{"formula": "m-Hf0.5Zr0.5O2 (111) slab in vacuum (P21/c, 6 cation layers)", "case": "Hf and Zr in alternate planes, bare, doped with 1 Ti for Hf per 49 Å² cell, dopants in the outermost cation layer", "xc": "r2SCAN+rVV10", "remark": "this method missed its lab check", "dopant segregation energy from the center of the film (negative when segregation is favored) [eV per Ti]": -0.352}